Computed values

## ordered Pb2CdSe2.5S0.5 (space group C2/m, monoclinic)
DFT (LDA) results
remark: doubtful: it includes the strain energy of another functional's geometry
excess enthalpy over a mechanical mixture of Immm Pb2CdS3 and Immm Pb2CdSe3: 3.067 meV atom⁻¹

## Pb2CdSeS2 (space group C2/c)
DFT (LDA) results
remark: doubtful: it includes the strain energy of another functional's geometry
excess enthalpy over a mechanical mixture of Immm Pb2CdS3 and Immm Pb2CdSe3: 5.026 meV atom⁻¹